Simulation summary

At the B2GP-PLYP-D3(BJ)//ωB97X-D3(BJ) level, the gas-phase ion-pair formation e⁻ + IrMeF2 → IrMeF⁺ (rearranged) + F⁻ + e⁻ (remark: not checked against measurements) shows a thermochemical reaction threshold ΔE(0 K) of 9.46 eV.
According to RPBE, diffusion of the Ru vacancy along the Σ5 (210)[001] symmetric tilt grain boundary in CsCl-type RuAl (remark: not checked against measurements) has a defect segregation energy, E_seg, from the RuAl bulk to the boundary (negative for attraction) of -0.46 eV.
At the DFT-r2SCAN level, a stack of SiO2 on Si0.75Ge0.25(110) strained to Si (interface #1) (remark: one small model of the interface; the same calculation in HSE06 missed its lab check) shows a height of the Si0.75Ge0.25 valence band maximum above that of amorphous SiO2 of 3.20 eV and a CBO, CBM of a-SiO2 minus CBM of Si0.75Ge0.25 of 2.61 eV.
According to r2SCAN+rVV10 on r2SCAN geometries, an extra Cu atom in amorphous SnO2 (charge +2, mean over cells) (remark: not checked against measurements; a learned potential made the glass) has an effective migration barrier over 10 Å, measured from the lowest site of 2.61 eV.
At the PBEsol ΔSCF on r2SCAN+rVV10 geometries level, an N atom (in C4H12NSi; bonded to 2 C and Si, and to Ga of the surface) of reacted SiMe3(NMe2) (split into C4H12NSi (on Ga and N) and CH3 (on Ga)) on pristine GaN(10-10) (1.01 nm⁻² coverage) (remark: not checked against measurements; other products may be lower) shows a XPS chemical shift of N 1s with respect to N bonded to 2 C and one Si in gaseous (dimethylamino)trimethylsilane of 1.08 eV.
According to HSE06 (partly with r2SCAN force constants) + T-matrix and Boltzmann transport, a B-on-Hf substitution (BHf) in monoclinic hafnium oxide (orientationally averaged, 1×10²⁰ cm⁻³ defects in the -1 charge state, B displaced on relaxation into an interstitial–vacancy-like pair, without phonon–carrier scattering) (remark: the same calculation in r2SCAN missed its lab check on dopants that give free carriers; the defect's scattering is probably a little low; the host's anharmonic force constants fit less well than usual) has a κph at 300 K for a 20 nm phonon-boundary scattering length of 4.42 W/m-K, a κph at 300 K for a 100 nm phonon-boundary scattering length of 6.39 W/m-K and a κph at 300 K for a 1000 nm phonon-boundary scattering length of 8.69 W/m-K.
At the optB88-vdW//rev-vdW-DF2 level, the reaction MoH2(cyclo[CCHCHCHCH])(Cp)* → MoH2(Cp)* + cyclo[CCHCHCHCH]* on Si-terminated Mo3Si(110) (remark: this method puts whole depositions too far uphill) shows a surface reaction energy ΔE, each adsorbate in its own cell of -0.02 eV.
At the RPBE on r2SCAN geometries level, the N primary knock-on atom (PKA) in aluminum nitride (AlN) (space group P63mc) (wurtzite phase, 15.7 eV PKA bonded to 4 Al, 192 atoms, T = 0 K, launched ~3° off [10-10] and 59° off the vector to a bonded neighbor, aimed to miss the Al atom 3.6 Å ahead by 0.5 Å, one MD run) (remark: not checked against measurements) shows a max. PE over trajectory frames (perfect lattice taken as zero) of 12.90 eV.
According to CCSD(T) with measured sublimation enthalpies, the reaction MoCl5(g) + 5/2 CH3OH(g) → Mo(s) + 5/2 HCHO(g) + 5 HCl(g) has a ΔHr at 298 K of 1.39 eV.
According to PBE0-D3(BJ)//ωB97X-D3(BJ), the gas-phase dissociative ionization e⁻ + RhCp(CO)(NMe3) → RhCp(CO)⁺ + NMe3 + 2 e⁻ (remark: not checked against measurements) has a thermochemical reaction threshold ΔE(0 K) of 8.17 eV.
According to LAK on r2SCAN geometries, an In atom (bonded to 4 O and 1 H; to 5 O without the defect; 1.92 Å from the defect) at an O vacancy holding two H (charge 0; as two H on metals; the missing O was bonded to 4 In; nearest metals In at 2.1 Å, In at 2.4 Å, In at 2.7 Å, In at 2.8 Å and In at 3.5 Å) in a-In2O3 (remark: such values missed their lab check, which had only other elements; a learned potential made the glass; includes a lasting rearrangement of the glass) has a nuclear quadrupole interaction constant C_Q(¹¹⁵In) of 258 MHz.
At the rev-vdW-DF2 level, Cl substituting for S in free-standing monolayer 2H-WS2 shows a favoured charge state q for EF in the middle of the gap of 1 e.